Q: What does r2SCAN meta-GGA give for Y₂ScSbO₇ (Imma, orthorhombic)?
A: The number of 4d electrons per yttrium atom in filled states is 1.1, the centre of gravity of the occupied Y 4d states with respect to the top of the valence band is -2.87 eV, the number of 3d electrons per scandium atom in filled states is 1.2, the centre of gravity of the occupied Sc 3d states with respect to the top of the valence band is -2.59 eV, the number of 5s electrons per antimony atom in filled states is 0.7 and the centre of gravity of the occupied Sb 5s states with respect to the top of the valence band is -8.18 eV.

Task: estimate the r2SCAN meta-GGA result for Ti₉W₄Co (P6₃/mmc, hexagonal).
Answer: number of 3d electrons per titanium atom in filled states 2.8, EF-referenced center of mass of the occupied Ti 3d partial DOS -1.30 eV, number of 5d electrons per tungsten atom in filled states 5.2, EF-referenced center of mass of the occupied W 5d partial DOS -2.26 eV, number of 3d electrons per cobalt atom in filled states 7.9 and EF-referenced center of mass of the occupied Co 3d partial DOS -2.23 eV

Q: What does r²SCAN+U give for V3O4F2 (Pc)?
A: The number of 3d electrons per vanadium atom in filled states is 3.0, the centre of gravity of the occupied V 3d states with respect to the top of the valence band is -2.93 eV, the number of 2p electrons per oxygen atom in filled states is 4.9, the centre of gravity of the occupied O 2p states with respect to the top of the valence band is -4.39 eV, the number of 2p electrons per fluorine atom in filled states is 5.6 and the centre of gravity of the occupied F 2p states with respect to the top of the valence band is -6.47 eV.

Q: What does r2SCAN meta-GGA give for La₁₇Al₄Ge₉N₃₃ (F4̄3m, cubic)?
A: The number of 5d electrons per lanthanum atom in filled states is 1.3, the centre of gravity of the occupied La 5d states with respect to the top of the valence band is -2.08 eV, the number of 4f electrons per lanthanum atom in filled states is 0.2, the centre of gravity of the occupied La 4f states with respect to the top of the valence band is -1.17 eV, the number of 3p electrons per aluminum atom in filled states is 0.8 and the centre of gravity of the occupied Al 3p states with respect to the top of the valence band is -2.86 eV.